DFT results

PtZr2S3Se3 (P3m1) was studied in r2SCAN+D3(BJ), where its hole mass (harmonic mean over directions) equals 1.039 m_e. Ag2ZnSiSe3S (Pmn21) was studied in DFT (r2SCAN) (remark: doubtful), where its hole mass (harmonic mean over directions) equals 0.739 m_e. Within DFT (LDA), SnGe3S8 (C2) (remark: doubtful: it relaxed to a cell whose proportions differ from the given one's by over 8%) is found to have a hole mass (harmonic mean over directions) of 0.545 m_e, a shear modulus (Hill average) of 15.67 GPa, a Young's modulus (Hill average) of 39.19 GPa, a highest zone-centre vibration of the computed cell of 404.9 cm⁻¹, an energy of mixing from GeS2 and SnS2 in the I-42d structure of 0.618 meV/atom and a Poisson's ratio (Hill average) of 0.250. Within DFT-PBEsol, Rb3InH6 (Fm-3m) is found to have a hole mass (harmonic mean over directions) of 1.677 m_e, a shear modulus (Hill average) of 3.77 GPa, a Young's modulus (Hill average) of 10.63 GPa, an elastic constant C11 of 39.60 GPa and an elastic constant C12 of 10.15 GPa. Au2BrI (P-421m) was studied in DFT (r2SCAN), where its hole mass (harmonic mean over directions) equals 0.592 m_e. Within AM05, Ag4SrPbO4 (C2) is found to have a hole mass (harmonic mean over directions) of 1.347 m_e. Within DFT (r2SCAN), CsHTe (P21/m) is found to have a hole mass (harmonic mean over directions) of 0.847 m_e. Within r2SCAN+D4, K6Ag2IBr3 (C2) (remark: doubtful) is found to have a hole mass (harmonic mean over directions) of 1.739 m_e.